Computed values

Q: What does B3LYP-D4/C-PCM give for the aqueous oxidation of the Si-H bond of SiH2(NH2)-H (a cluster model of hydrogen-rich nitride or polysilazane) by peracetic acid (3 further explicit waters, etchant at 1 mol/L, multistep oxidation) (remark: this method missed its lab check; probably overstates the barrier, as another protonated group would leave first)?
A: The G(top) − G(bottom) at 25 °C for the two points that set the ωB97M-V barrier is 48.3 kJ mol⁻¹.

Q: What does B3LYP-D4/C-PCM give for the aqueous-phase reaction of OH⁻ with Si(SiH3)2(OH)-SiH3 (Si cluster model) that breaks the Si-Si bond (6 further explicit waters, etchant at 1 mol/L, associative path) (remark: this method missed its lab check)?
A: The G(top) − G(bottom) at 25 °C for the two points that set the ωB97M-V barrier is 58.6 kJ mol⁻¹.